{"formula": "amorphous oxide with a metal composition of In:Ga:Zn = 1:3:6", "case": "O atom (bonded to 1 In, 2 Ga and 1 Zn; 2.89 Å from the defect) at an O vacancy (charge 0; the missing O was bonded to 1 Ga and 2 Zn; nearest metals Zn at 1.6 Å, Ga at 1.6 Å, Zn at 2.2 Å, Zn at 2.6 Å and Ga at 3.3 Å)", "xc": "DFT (r2SCAN)", "remark": "such values missed their lab check; a learned potential made the glass", "¹⁷O NMR quadrupolar coupling parameter C_Q [MHz]": 3.67, "EFG asymmetry parameter η": 0.79}
{"formula": "(101) surface of α-cristobalite SiO2 with a single-silanol density of 4.9 nm⁻²", "case": "Br atom (in Br3Hf; bonded to Hf; accepting an H bond from O; one of 3 alike) of the adsorbed product of the step O-H* + HfBr4 → O-HfBr3* + HBr, coverage 0.61 per nm²", "xc": "HSE06 ΔSCF on r2SCAN+rVV10 geometries", "remark": "not checked against measurements; the product may have lower forms", "Br 3d5/2 CLS vs. Hf-bonded Br in gas-phase HfBr4 [eV]": -1.16}
{"formula": "gas-phase dissociative electron attachment e⁻ + Cu(CO)2 → Cu(CO)⁻ (as loosely held pieces) + CO", "xc": "CCSD(T)//ωB97X-D3(BJ)", "remark": "not checked against measurements; a ground state's spin is unsure", "Eth (thermochemical, 0 K) [eV]": 0.32}
{"formula": "beta-tungsten monoboride", "sg": "Cmcm", "case": "(100) top surface, current along [001], single crystal with fully diffuse surfaces", "xc": "r2SCAN + a Boltzmann size-effect model", "remark": "not checked against measurements; its bulk resistivity comes from a calculation that missed its lab check", "film resistivity ρ at t = 5 nm, T = 295 K [micro-ohm cm]": 16.9, "film resistivity ρ at t = 10 nm, T = 295 K [micro-ohm cm]": 13.8, "film resistivity ρ at t = 20 nm, T = 295 K [micro-ohm cm]": 12.2}